Computed values

Within r2SCAN, an O atom (bonded to 2 In and 2 Zn at 1.92 to 2.23 Å) in InGaZnO₄ in a low-density amorphous state at 5.24 g/cm³ (pristine, quenched model 3) (remark: such values missed their lab check; a learned potential made the glass) is found to have a quadrupole coupling C_Q of ¹⁷O of 1.98 MHz and a field-gradient asymmetry η of 0.87.